Simulation summary

| crystal | space group | case | method | remark | result |
|---|---|---|---|---|---|
| tetragonal Hf2Zr2N3 | No. 139 | on the lattice of Hf2Nb2N3 | optPBE-vdW | - | density of electronic states g(E) within roughly 0.2 eV on either side of the Fermi level 0.491 states/eV per atom |
| tetragonal Cu4TiTe4 | No. 121 | - | PBEsol | - | stiffness matrix element C44 33.45 GPa; largest normal-mode wavenumber at the simulation cell's Brillouin-zone center 282.4 cm^-1; Hill-averaged Poisson ratio 0.302; longitudinal wave velocity of the polycrystalline aggregate 3.960 km s⁻¹; polycrystalline transverse sound velocity 2.108 km s⁻¹; ΘD (elastic) 246.8 K |
| trigonal Mg2ZnPb3Se3Te3 | No. 157 | - | rSCAN | doubtful: it includes the strain energy of another functional's geometry | enthalpy of formation -0.8 eV per atom |
| orthorhombic CdB2O4 (cadmium metaborate) | No. 66 | -1.6% uniaxial strain along [100] | PBEsol | - | calculated energy band gap 3.1 eV |
| orthorhombic MgSn3O4 | No. 38 | - | r²SCAN+rVV10 | - | cell volume per atom 17 A^3/atom |
| tetragonal BeHgS2 | No. 115 | - | PBEsol | doubtful | low-frequency dielectric constant 17 |
| tetragonal In2SnF4 | No. 139 | - | LDA | without LO-TO splitting | highest-frequency Γ mode without LO–TO splitting 335 cm^-1 |
| Sc2S3 | C2/m | -0.75% uniaxial strain along [010] | PBEsol | doubtful | direction-averaged optical dielectric constant 8.527; directionally averaged long-wavelength refractive index 2.920 |
| orthorhombic PbZnS2 | No. 31 | - | HSE06 | - | lowest optical-branch frequency at the BZ center (negative for an imaginary mode) 30.84 cm^-1 |
| orthorhombic Li2Ag2TiS4 | No. 21 | - | r2SCAN | - | cell volume per atom 24 A^3/atom |
| orthorhombic CaMgNb2B8 | No. 71 | - | r2SCAN | - | enthalpy of formation -0.6 eV per atom |
| half-Heusler NbIrSn | - | -0.8% biaxial strain in the (001) plane | DD-r²SCANH | - | calculated energy band gap 1.1 eV |
| triclinic Cs3LuBrCl5 | No. 1 | - | HSE06 | - | calculated smallest valence-to-conduction band gap at the same k-point 5.973 eV |
| In3NAs2 | P3m1 | +1% biaxial strain in the (10-10) plane | PBEsol | - | lowest optical-branch frequency at the BZ center (negative for an imaginary mode) 35.36 cm^-1 |
| tetragonal HfAgGa2 | No. 123 | - | PBEsol | - | enthalpy of formation -0.3 eV per atom |
| hexagonal BaSrZr2O6 | No. 187 | - | HSE06 | - | cell volume per atom 15 A^3/atom |